{"formula": "AgCu2In", "sg": "Ama2", "xc": "HSE06", "calculated energy band gap [eV]": 0.0}
{"formula": "Al3GaN4", "sg": "Amm2", "xc": "HSE06", "heat of formation [eV atom⁻¹]": -1.2}
{"formula": "Co2SbAsTe2", "sg": "P21", "xc": "HSE06", "volume per atom [Å^3/atom]": 19}
{"formula": "Sc2InN3", "sg": "P-3m1", "case": "+1% uniaxial strain along [0001]", "xc": "DD-PBE0", "calculated minimum vertical band gap [eV]": 2.801}
{"formula": "TbY2AuZn2", "sg": "P-3m1", "xc": "PBEsol", "net magnetic moment μ [Bohr magnetons per atom]": 1.0}
{"formula": "ScRu2P2", "sg": "I4/mmm", "xc": "rSCAN", "density of states N(E) averaged over approximately EF ± 0.2 eV [states/eV per atom]": 0.367}
{"formula": "Sr2Al2O5", "sg": "C2/m", "xc": "PBEsol", "heat of formation [eV atom⁻¹]": -3.0}
{"formula": "Ge2SiC", "sg": "Pmm2", "case": "(001) in-plane biaxial strain of +3%", "xc": "HSE06", "calculated energy band gap [eV]": 0.0}
{"formula": "ZrAuIn", "sg": "P63mc", "xc": "HSE12s", "density of states N(E) averaged over approximately EF ± 0.2 eV [states/eV per atom]": 0.236}
{"formula": "Au2TiF6", "sg": "P-31m", "xc": "r2SCAN", "lowest q = 0 optical phonon frequency ν_opt (minus sign if imaginary) [cm-1]": -26.52}
{"formula": "Hf2GaBi3", "sg": "P-4m2", "case": "(001) in-plane biaxial strain of -4.5%", "xc": "MS-B86bl", "volume per atom [Å^3/atom]": 22}
{"formula": "Cd4S3Te", "sg": "P3m1", "xc": "HSE06", "calculated energy band gap [eV]": 0.7}
{"formula": "RbGeH3", "sg": "P21/m", "xc": "HSE06", "heat of formation [eV atom⁻¹]": -0.1}
{"formula": "Sr3Ca3Pt3Ag2Au", "sg": "C2", "case": "(100) in-plane biaxial strain of +1.2%", "xc": "r2SCAN", "lattice constant a [Å]": 9.907, "b-axis length [Å]": 11.32, "c-axis lattice parameter [Å]": 6.212, "volumetric mass density [g cm⁻³]": 7.163, "mean distance to the closest neighbouring atom [Å]": 2.962, "d_min(Ag–first shell) [Å]": 2.797}
{"formula": "SrC6", "sg": "R-3m", "xc": "HSE06", "density of states N(E) averaged over approximately EF ± 0.2 eV [states/eV per atom]": 0.201, "Hill-averaged shear modulus GH [GPa]": 97.34, "E_VRH [GPa]": 238.9, "elastic constant C11 [GPa]": 703.6, "elastic constant C12 [GPa]": 96.33, "elastic constant C13 [GPa]": 38.03}
{"formula": "MgIrAgIn", "sg": "F-43m", "xc": "PBEsol", "calculated energy band gap [eV]": 0.0}